DFT results

When substitutional Au on the Ge site (AuGe) in ilmenite-type ZnGeO₃ [R-3, #148] (1 out of 8) is calculated with SOGGA, the total spin moment m_s of the cell is 0.999 Bohr magnetons and the highest spin magnetic moment among all atomic sites is 0.361 Bohr magnetons.
We ran PBEsol on a neutral F-site vacancy (VF) (5-fold site) in tetragonal AgCs₂F₅ [P4/mmm, #123] (supercell size: 32 atoms) and found that its total spin moment m_s of the cell is 3 Bohr magnetons and its highest spin magnetic moment among all atomic sites is 0.600 Bohr magnetons.
When substitutional Cd on the In site (CdIn) in orthorhombic ordered In₀.₂₅Al₀.₇₅N [Cmmm, #65] (1 out of 4) is calculated with PBEsol (remark: doubtful), the total spin moment m_s of the cell is 0.235 Bohr magnetons and the highest spin magnetic moment among all atomic sites is 0.025 Bohr magnetons.
We ran r2SCAN on substitutional Mn on the Sn site (MnSn) in 4H-SnS₂ [P6₃mc, #186] (1 out of 18) and found that its total spin moment m_s of the cell is 3 Bohr magnetons and its highest spin magnetic moment among all atomic sites is 3.219 Bohr magnetons.
We ran r2SCAN on substitutional Lu on the Sr site (LuSr) in double perovskite NbAlSr₂O₆ (1 out of 8) (remark: doubtful) and found that its total spin moment m_s of the cell is 0.329 Bohr magnetons and its highest spin magnetic moment among all atomic sites is 0.087 Bohr magnetons.
When the neutral Ba self-interstitial (Baᵢ) in cubic IrBaCsH₆ [F-43m, #216] (supercell size: 72 atoms) is calculated with HLE16, the total spin moment m_s of the cell is 2 Bohr magnetons and the highest spin magnetic moment among all atomic sites is 0.186 Bohr magnetons.
When substitutional Hg on the B site (HgB) (site 1 of 2) in triclinic Cd₂B₂O₅ [P-1, #2] (1 out of 8) is calculated with LDA, the total spin moment m_s of the cell is 1 Bohr magnetons and the highest spin magnetic moment among all atomic sites is 0.557 Bohr magnetons.
When a neutral Ga vacancy (site 1 of 3) in Ga3BN3P [P3m1] (32-atom cell) is calculated with r2SCAN (remark: doubtful: the moment doesn't fit the electron count, so bands are partly filled on this k-mesh), the total spin moment m_s of the cell is 2 Bohr magnetons and the highest spin magnetic moment among all atomic sites is 0.538 Bohr magnetons.
We ran r2SCAN on a neutral K-site vacancy (VK) in tetragonal CuKC₂ [P4₂/mmc, #131] (supercell size: 32 atoms) and found that its total spin moment m_s of the cell is 1 Bohr magnetons and its highest spin magnetic moment among all atomic sites is 0.074 Bohr magnetons.
We ran r²SCAN+D3(BJ) on a neutral Bi vacancy in Sr2Bi2O5 [P21/c] (36-atom cell) and found that its total spin moment m_s of the cell is 1 Bohr magnetons and its highest spin magnetic moment among all atomic sites is 0.873 Bohr magnetons.
When substitutional Ge on the P site (GeP) in monazite-type BiPO₄ (1 out of 4) is calculated with LDA (remark: doubtful: the moment doesn't fit the electron count, so bands are partly filled on this k-mesh), the total spin moment m_s of the cell is 0.813 Bohr magnetons and the highest spin magnetic moment among all atomic sites is 0.155 Bohr magnetons.
We ran rVV10 on substitutional Cr on the Mo site (Cr_Mo) in trigonal MoWV₂Te₈ [P3m1, #156] (1 out of 4) (remark: doubtful: the moment doesn't fit the electron count, so bands are partly filled on this k-mesh) and found that its total spin moment m_s of the cell is 7.641 Bohr magnetons and its highest spin magnetic moment among all atomic sites is 1.172 Bohr magnetons.
When a neutral Al-site vacancy (VAl) in orthorhombic AlIn₃P₃As [Pmm2, #25] (supercell size: 32 atoms) is calculated with AK13 (remark: doubtful: the moment doesn't fit the electron count, so bands are partly filled on this k-mesh), the total spin moment m_s of the cell is 2.134 Bohr magnetons and the highest spin magnetic moment among all atomic sites is 0.368 Bohr magnetons.
When substitutional C on the N site (CN) (4-fold site) in monoclinic Ca₃Li₄Si₂N₆ [C2/m, #12] (1 out of 12) is calculated with PBEsol+D3(BJ), the total spin moment m_s of the cell is 1 Bohr magnetons and the highest spin magnetic moment among all atomic sites is 0.488 Bohr magnetons.
We ran r²SCAN+rVV10 on Ba substituting for Sr in SrCuW2O8 [P-1] (1 in 4) and found that its total spin moment m_s of the cell is 4 Bohr magnetons and its highest spin magnetic moment among all atomic sites is 0.683 Bohr magnetons.
We ran r²SCAN+D3(BJ)-ATM on substitutional Sb on the S site (SbS) (site 3 of 3) in trigonal CdMgSSe [P3m1, #156] (1 out of 9) and found that its total spin moment m_s of the cell is 1 Bohr magnetons and its highest spin magnetic moment among all atomic sites is 0.319 Bohr magnetons.
We ran BEEF-vdW on substitutional Cl on the F site (ClF) in cubic TiMnF₆ [Fm-3m, #225] (1 out of 24) and found that its total spin moment m_s of the cell is 20 Bohr magnetons and its highest spin magnetic moment among all atomic sites is 4.590 Bohr magnetons.
We ran r²SCAN+D3(BJ) on Cd substituting for Na in Na4BeAlSi4O12Cl [I-4] (1 in 8) and found that its total spin moment m_s of the cell is 1 Bohr magnetons and its highest spin magnetic moment among all atomic sites is 0.241 Bohr magnetons.
When substitutional Mo on the Ag site (MoAg) in chalcopyrite AlAgTe₂ (1 out of 8) is calculated with r2SCAN, the total spin moment m_s of the cell is 5 Bohr magnetons and the highest spin magnetic moment among all atomic sites is 3.556 Bohr magnetons.
When Nb substituting for Cu in delafossite YCuO2 [R-3m] (14.3% Nb) is calculated with HSE06, the total spin moment m_s of the cell is 2 Bohr magnetons.
When a neutral Zn vacancy (site 8 of 8) in Zn8SSe7 [R3m] (48-atom cell) is calculated with r2SCAN (remark: doubtful: the moment doesn't fit the electron count, so bands are partly filled on this k-mesh), the total spin moment m_s of the cell is 0.881 Bohr magnetons and the highest spin magnetic moment among all atomic sites is 0.131 Bohr magnetons.
We ran r²SCAN+D4 on a neutral H-site vacancy (VH) (site 3 of 4) in triclinic AgCN₄H₄ [P-1, #2] (supercell size: 40 atoms) and found that its total spin moment m_s of the cell is 1 Bohr magnetons.
When a neutral Ti-site vacancy (VTi) in orthorhombic TiMg₂O₄ [Pbam, #55] (supercell size: 28 atoms) is calculated with optPBE-vdW, the total spin moment m_s of the cell is 3.938 Bohr magnetons and the highest spin magnetic moment among all atomic sites is 0.550 Bohr magnetons.
When substitutional Lu on the Hf site (Lu_Hf) in trigonal VHfS₄ [P-3m1, #164] (1 out of 6) is calculated with HSEsol, the total spin moment m_s of the cell is 5.759 Bohr magnetons and the highest spin magnetic moment among all atomic sites is 1.234 Bohr magnetons.